Computed values

a-HfO2 with a surface OH coverage of 6.7 per nm², tetrakis(dimethylamido)hafnium adsorbed on a full inhibitor layer of iodoethane (bound by EtI → C2H5* + I*; 1.7 per nm²), 1.19 nm² cell, gas at 10 Pa by transition-state theory on r2SCAN+rVV10 (remark: not checked against measurements; crowded by its periodic images; one patch of a glass that a learned potential made; with estimated vibrations) => base-10 logarithm of the equilibrium fractional coverage of the intact adsorbate at 250 °C, without reactions -13.6
CH3NCH2 on Co(0001) by r2SCAN+rVV10//rev-vdW-DF2 (remark: the same calculation in rev-vdW-DF2 missed its lab check) => E_ad (negative = bound) -1.68 eV, formation energy referenced to gas-phase CH4, NH3 and H2 1.81 eV
a-Al2O3 with a surface OH coverage of 7.2 per nm², reaction O-H* + GaMe3 → O-GaMe2* + CH4 (GaMe3 = trimethylgallium) at a full inhibitor layer of (dimethylamino)trimethylsilane (bound by SiMe3(NMe2) + H* → SiC3H9* + C2H7N; 2.7 per nm²), less one molecule per cell,, 1.11 nm² cell, gas at 10 Pa by transition-state theory on optB88-vdW//r2SCAN+rVV10 (remark: not checked against measurements; one patch of a glass that a learned potential made; the slab has a lower form; with estimated vibrations) => Arrhenius parameter E_a for the rate constant from the adsorbed state at 250 °C 0.39 eV, decadic logarithm of the rate coefficient in s⁻¹ for reaction out of the adsorbed state at 250 °C 9.4, log10 k_r (reverse reaction, k_r in s⁻¹) at 250 °C -6.9, E_a for desorption of the gaseous product (Arrhenius, 250 °C) 0.24 eV, log10 k_des (k_des in s⁻¹) for the gaseous product at 250 °C 10.1, lg of the reactive collision probability at the surface at 250 °C 0.0
alpha-quartz silica, substitutional As on the Si site, in its lowest form at each charge by HSE (remark: not checked against measurements) => ΔE_f (q = -1, E_F = E_VBM) at a hydrostatic volume change ΔV/V_0 = -1.5% 68 meV, ΔE_f (q = -1, E_F = E_VBM) at a hydrostatic volume change ΔV/V_0 = +1.5% -64 meV, formation energy at -2% (001) biaxial strain relative to the unstrained crystal, charge state -1, Fermi level at the valence band maximum 184 meV, formation energy at +2% (001) biaxial strain relative to the unstrained crystal, charge state -1, Fermi level at the valence band maximum -153 meV, ΔE_form (-1% strain, uniaxial stress ∥ [100], q = -1, E_F at VBM, most stable orientation) 11 meV, ΔE_form (+1% strain, uniaxial stress ∥ [100], q = -1, E_F at VBM, most stable orientation) -72 meV
NH2 on unpassivated NiAl(110), coverage 1.08 per nm², intact by RPBE (remark: the same calculation in r2SCAN+rVV10 missed its lab check) => energy of adsorption, negative when adsorption is favorable -2.49 eV
gaseous Ti(N(CH3)2)3Cp, 10 Pa in 100 Pa of N2 by unimolecular rate theory on r2SCAN-D4//PBE0-D3(BJ) (remark: the same calculation in ωB97M-V missed its lab check on main-group rates) => log10(total rate constant/s⁻¹) for single-step unimolecular thermal decomposition at 100 °C -3.8, log10(total rate constant/s⁻¹) for single-step unimolecular thermal decomposition at 200 °C -0.2, log10(total rate constant/s⁻¹) for single-step unimolecular thermal decomposition at 300 °C 2.0, log10(total rate constant/s⁻¹) for single-step unimolecular thermal decomposition at 400 °C 3.6, temperature where the summed rate of all one-step unimolecular decomposition channels equals 0.01 s⁻¹ 140 °C
amorphous mixed oxide of indium, gallium and zinc in the atomic proportions 5:1:6, Zn atom (bonded to 4 O; to 5 O without the defect; 2.26 Å from the defect) at interstitial H (charge +1; as a hydroxyl; nearest metals Zn at 2.3 Å, Zn at 2.5 Å, In at 2.5 Å, In at 2.7 Å and In at 2.9 Å) by LAK on r2SCAN geometries (remark: such values missed their lab check; a learned potential made the glass; the sign means little, as η is near 1) => ⁶⁷Zn C_Q -13.8 MHz
clean Ru(0001) surface, trimethylaluminium adsorbed on a full inhibitor layer of butanethiol (bound by BuSH → C4H9S* + ½ H2; 5.7 per nm²), 1.57 nm² cell by transition-state theory on optB88-vdW//r2SCAN+rVV10 (remark: not checked against measurements; with estimated vibrations) => Arrhenius activation energy for molecular desorption (250 °C) 0.40 eV, log10 k_des (k_des in s⁻¹) for desorption of the intact molecule at 150 °C 11.1, log10 k_des (k_des in s⁻¹) for desorption of the intact molecule at 250 °C 12.0, log10 k_des (k_des in s⁻¹) for desorption of the intact molecule at 350 °C 12.6
amorphous phase of InGaZnO4 (3 K/ps quench), In atom (bonded to 5 O at 2.04 to 2.21 Å), defect-free, quenched sample 1 by r²SCAN (remark: such values missed their lab check, which had only other elements; a learned potential made the glass) => ¹¹⁵In quadrupolar coupling constant C_Q -195 MHz, quadrupolar asymmetry parameter η_Q 0.76
Ge(110) with H termination away from the reaction site, reaction SiH2(g) → SiH2* (addition to dangling bonds; the Si atom bridges the two sites) at two bonded surface atoms (bare Ge and bare Ge), 1.36 nm² cell by HSE06-D3(BJ)//r2SCAN+rVV10 with a CCSD(T) cluster correction (remark: not checked against measurements; a structure isn't fully relaxed) => reaction energy ΔE, separated reactants → product -2.68 eV
the reaction CH2* → CH* + H* on Si-terminated NbSi2(10-12) by harmonic transition-state theory on optB88-vdW//rev-vdW-DF2 (remark: the same calculation in rev-vdW-DF2 missed its lab check on barriers) => log10(k_1/s⁻¹), forward step, T = 200 °C 8.0, log10(k_1/s⁻¹), forward step, T = 300 °C 8.9, log10(k_1/s⁻¹), forward step, T = 400 °C 9.5, lg(k_rev/s⁻¹) at 300 °C, site-normalised, unit coverages 6.8
O interstitial near the amorphous HfO2/amorphous In3GaZn2O8 interface, 0.4 Å into the amorphous In3GaZn2O8 from interface 1, bonded to 1 Hf + 1 O + 2 Zn at charge 0, bonded to 2 In + 2 Zn at charge -2 by HISS (remark: one site in one model; a metastable level in HSE06; not converged with the cell's size; the same calculation in HSE06 missed its lab check) => E_t − E_v (-1/-2), a-In3GaZn2O8 1.48 eV
a parallel bilayer of WSe2 in AbA BcB stacking, sites lettered from the bottom, anions in capitals by optB86b-vdW (remark: not checked against measurements) => change in electrostatic potential from the bottom vacuum to the top vacuum -50.8 mV, interlayer shear mode (SM) frequency for rigid layers 14.6 1/cm, interlayer breathing mode frequency in the rigid-layer approximation 25.0 1/cm, energy difference between the two topmost valence bands at K 58 meV, mean on-site electrostatic potential of the top layer with respect to that of the bottom layer -48.7 mV
copper dialuminide (CuAl2) (I4/mcm), randomly distributed N interstitials, 6.2 per 100 lattice sites by r2SCAN on PBEsol geometries => Fermi-level DOS per atom 0.27 states/(eV atom)
the aqueous cleavage of the Si-O bond of Si(CH3)3-OSi(OH)3 (a cluster model of a silylated oxide or low-k film) by water (helped by NH4⁺), 3 further explicit waters, etchant at 1 mol/L, direct path with no adduct by r2SCAN-D4/SMD//B3LYP-D4 (remark: this method missed its lab check) => relative Gibbs energy of the pre-reactive complex (25 °C, separated reactants as zero) 15.0 kJ/mol, Gibbs free energy of the transition state (Si–O formation, Si–O cleavage and 2 H transfers) relative to the separated reactants at 25 °C 124.2 kJ/mol, G(product complex) − G(separated reactants) at 25 °C 27.6 kJ/mol
rearranged surface-fluorinated m-ZrO2(-111) slab bearing F, with HF adsorbed at an areal density of 3.0 nm⁻², 1.33 nm² cell by r2SCAN+rVV10 (remark: a rebuilt layer, which a real surface needn't reach) => valence band maximum of the slab's upper half relative to vacuum -9.37 eV, conduction band minimum of the slab's upper half relative to vacuum -4.29 eV
a free neutral Ti atom, lowest spin-unrestricted state found by scalar-relativistic CCSD(T) => net number of unpaired spins 2
a-Si3N4 surface bearing 4.3 NH2 groups and 4.3 NH groups per nm², reaction N-H* + PCl3 → N-PCl2* + HCl, 1.16 nm² cell, gas at 10 Pa by transition-state theory on optB88-vdW//r2SCAN+rVV10 (remark: r2SCAN+rVV10 missed its lab check on sticking probabilities; its edge-sharing tetrahedra may be unusually reactive; one patch of a glass that a learned potential made; the slab has a lower form) => lg of the reactive collision probability at the surface at 250 °C 0.0
the gas-phase dissociative ionization e⁻ + FeI(CO)4 → Fe(CO)4 + I⁺ + 2 e⁻ by B2GP-PLYP-D3(BJ)//ωB97X-D3(BJ) (remark: not checked against measurements; includes a large, rough spin-orbit shift; a ground state's spin is unsure; spin-contaminated) => minimum energy thermochemically required for the reaction at 0 K 12.63 eV
wurtzite cadmium sulfide (P6_3mc), substitutional Sn on the S site by HSE (remark: this charge state isn't settled) => nearest-neighbour Sn–Cd distance, charge state 0 2.72 Å, displacement of Sn from the lattice site in charge state 0 0.05 Å, nearest-neighbour Sn–Cd distance, charge state -1 2.66 Å, displacement of Sn from the lattice site in charge state -1 0.07 Å
titanium disilicide (TiSi2) (Fddd), substitutional Hf on the Ti site by RPBE on r2SCAN geometries (remark: not checked against measurements) => solution energy of Hf relative to bulk Hf and bulk Ti 0.35 eV
the gas-phase reaction CoCp(cod) → CoCp + cod, cod: 1,5-cyclooctadiene by PBE0-D3(BJ) => shortest Co-C bond to the ligand that leaves, measured in the reactant before dissociation 1.994 Å, maximum Co–C bond distance to the dissociating ligand in the undissociated reactant 2.004 Å, total Wiberg-Mayer bond order to the dissociating ligand 1.91, q_Bader(leaving ligand) in the reactant -0.32 e, D_e to unrelaxed fragments 380 kJ/mol
silicon carbide (SiC) (P6_3mc), 4H polytype, in compression along [0001], other stresses relaxed by r²SCAN (remark: past the first instability in r2SCAN) => lateral strain normal to both the load axis and [2-1-10] at 24% axial compression 6.1 %, lateral strain normal to both the load axis and [2-1-10] at 26% axial compression 7.3 %, lateral strain normal to both the load axis and [2-1-10] at 28% axial compression 8.8 %, lateral strain normal to both the load axis and [2-1-10] at 30% axial compression 10.6 %
aqueous conversion of [Zr(C2O4)(H2O)6]²⁺ (dodecahedral, singlet, ligand bound by 2 carboxyl O) to [Zr(C2O4)(H2O)5]²⁺ (capped trigonal prismatic, singlet, ligand bound by 2 carboxyl O), balanced by liquid water; ligand, in any protonation state: oxalate by ωB97M-V/SMD//B3LYP-D4 with no outer waters (remark: not checked against measurements) => Gibbs energy change under standard-state conditions at 25 °C 13.4 kJ/mol
gas-phase reaction Al(CH3CH(CH2)CH3)Br2 → Al(CH3CH(CH2)CH3)Br + Br by a collision-limit estimate on ωB97M-V//PBE0-D3(BJ) with Lindemann falloff (remark: not checked against measurements) => log k upper limit (base 10, k in s⁻¹) at 300 °C and 100 Pa N2 -21.7
clean Cu(111) surface, full inhibitor layer of iodoethane (bound by EtI → C2H5* + I*), 1.48 nm² cell, 2.7 molecules per nm² by r2SCAN+rVV10 => electron work function 4.16 eV
Fd-3m Si_(1−x)N_x with x = 1.56% (7.7×10²⁰ substitutional N atoms per cm³), periodic array of neutral dopants, at the undoped r2SCAN lattice, site symmetry 3m, no spin-orbit coupling by r²SCAN (remark: not checked against measurements; another form is close in energy, and other methods may prefer it; one dopant per cell can't show mixed charge states) => host-band free-carrier density normalised to the dopant density 0.00
Si dangling bond (backed by two N and one O) with added Cl near the interface of Si4O5N2 on Si(001), 4.1 Å into the amorphous Si4O5N2 from interface 1 by HSE (remark: one site in one model; shallow levels aren't counted; a lower structure may be missing) => equilibrium charge state for any Fermi level position in the Si gap 0.00 e
gaseous PH2I⁻, doublet, anion of: iodophosphine by ωB97X-D3(BJ) => ZPE 0.425 eV
the gas-phase reaction TaF4(OiPr) → TaF4(OH) + propene by ωB97M-V//PBE0-D3(BJ) (remark: not checked against measurements) => molar enthalpy of reaction, Δ_rH_m, at 298 K 79.4 kJ/mol, G(products) − G(reactants) at 298 K and 1 bar 31 kJ/mol, G(products) − G(reactants) at 500 K and 1 bar -5 kJ/mol, G(products) − G(reactants) at 700 K and 1 bar -41 kJ/mol
wurtzite BeO (P63mc), Si on Be's site, neutral, 1e20 defects/cm³, averaged over directions by PBEsol (partly with r2SCAN force constants) + T-matrix and Boltzmann transport (remark: the same calculation in r2SCAN missed its lab check; rough, as a distortion around the defect is nearly unstable) => phonon thermal conductivity at 300 K with the defect's mass mismatch but unchanged force constants 242 W/(m K), κ_lat at 300 K with the defect modeled as a pure force-constant perturbation 128 W/(m K)
electron-impact dissociative attachment of RuCl3 gas forming RuCl2 and Cl⁻ by CCSD(T)//ωB97X-D3(BJ) (remark: not checked against measurements) => minimum energy thermochemically required for the reaction at 0 K -1.19 eV